Task: estimate the SevenNet-l3i5 (machine-learned potential) result for Lu3RhNi2 (P4/mmm) (remark: without LO-TO splitting).
Answer: top optical phonon 140 cm⁻¹